| formula | symmetry | method | remark | mixing energy relative to MoO2 and WO2 in the Fm-3m structure [meV/atom] |
|---|---|---|---|---|
| Mo1 O4 W1 | No. 123 | SevenNet-l3i5 (machine-learned potential) | doubtful: the cell and its end members may not have kept one structure | -35.54 |